DFT results

2H-MoS2, point defect Mn_{i} | r2SCAN+rVV10 (remark: this charge state isn't settled) | nearest-neighbor Mn-S distance (charge state 0): 2.14 Å
2H-WS2 (space group P63/mmc), interstitial Mn | DD-RSH-CAM | nearest-neighbor Mn-S distance (charge state +2): 2.47 Å | nearest-neighbor Mn-S distance (charge state +1): 2.49 Å